DFT results

When Ag on Hf's site in monoclinic HfO2 in P21/c (charge 0, spin 1/2, about C1 symmetry, nucleus: Hf with 7 O at 2.04 to 2.26 Å, 2.1 Å from the atom with the most spin) is calculated with r2SCAN on HSE06 geometries (remark: the isotropic part lacks core polarization), the ¹⁷⁷Hf isotropic hyperfine parameter a_iso is -20.0 MHz and the ¹⁷⁷Hf dipolar HFC A_dip (A∥ = A_iso + 2A_dip) is -0.76 MHz. We ran r2SCAN on HSE06 geometries on the W(Hf)–N(O) center in ZrHfO4 in Pc, no. 7 (polar orthorhombic phase, Hf and Zr in alternate (001) planes, charge -1, spin 1, on the O site with 2 Hf and 2 Zr at a mean 2.19 Å, about C1 symmetry, nucleus: Hf with 6 O at 2.06 to 2.24 Å and 1 N at 2.19 Å, 3.42 Å from the atom with the most spin) (remark: hardly checked against measurements for such a metal; the isotropic part lacks core polarization) and found that its ¹⁷⁷Hf isotropic hyperfine parameter a_iso is 13.2 MHz and its ¹⁷⁷Hf dipolar HFC A_dip (A∥ = A_iso + 2A_dip) is 0.48 MHz.